First-principles data

| Formula | Space group | Theory | Remark | Heat of formation [eV/atom] |
|---|---|---|---|---|
| Cs6 I4 O1 | #167 | GGA-PBE | - | -1.5 |
| marcasite chromium diantimonide | - | TPSS | not the ground state; doubtful: it includes the strain energy of another functional's geometry | 0.1 |
| Co2 Ge1 Pd2 Si1 | #187 | MACE-MPA-0 (machine-learned potential) | not the ground state | -0.2 |
| Nb1 S8 Ta1 V2 | #12 | GGA-PBEsol | doubtful: it includes the strain energy of another functional's geometry | -0.9 |
| O6 Sc2 Si1 Zn1 | #87 | PW91 | doubtful: it includes the strain energy of another functional's geometry | -2.6 |
| In3Na5O4 | Pmm2 | GGA-PBEsol | doubtful: it includes the strain energy of another functional's geometry | -1.0 |
| ReMoO6 | P6/mmm | r²SCAN | - | -1.8 |
| Mn2FeP12 | P-1 | GGA-PBE | - | -0.4 |
| Ag1 Cu2 Ir1 | #10 | r²SCAN | doubtful: it includes the strain energy of another functional's geometry | 0.2 |
| TmCoB4 | Pbam | GGA-PBE | - | -0.6 |
| Co2 Si1 V1 | #225 | GGA-PBEsol | - | -0.5 |
| Cd1 Ge1 O6 Si1 Zn1 | #146 | GGA-PBE | doubtful: it includes the strain energy of another functional's geometry | -1.7 |